| Formula | Space group | Method | Cell volume per atom [Å3/atom] |
|---|---|---|---|
| rhombohedral CaScSe₂ | R-3m | MACE-MPA-0 (machine-learned potential) | 23 |
| BaPdAgZn | R3m | DFT (r2SCAN) | 25 |
| orthorhombic Ag₂CdSiS₂Te₂ | Fmm2 | PET-OMAD-S+D3(BJ) (machine-learned potential) | 25 |
| orthorhombic MgHg₂Zn₂Te₅ | Imm2 | DFT (PBEsol) | 32 |
| monoclinic HfZrTi₂S₄Se₄ | C2/m | rev-vdW-DF2 | 22 |
| triclinic Ti₃NbMo₂Al₄ | P1 | PET-OMAD-S (machine-learned potential) | 16 |
| rhombohedral ZrNb₃C₃ | R3m | DFT (r2SCAN) | 13 |
| TaPtSi | Pnma | SevenNet-0 (machine-learned potential) | 15 |
| tetragonal Zr₈Ga₂BC | P422 | DFT (PBEsol) | 18 |
| PbRuO3 | P21/m | rVV10 | 14 |
| orthorhombic Ti₆Cu₄In₃Pb₃ | Amm2 | HISS | 18 |
| Co5GeSi4 | P4/m | DFT (PBEsol) | 11 |